Calculated properties

r2SCAN+U gives monoclinic LiCr2F6 (space group Pc) a V/N of 11.3 Å^3/atom. r2SCAN predicts that monoclinic La12Ni2Ir5 (space group C2/m) has a density of states at the Fermi level of 0.79 per eV per atom.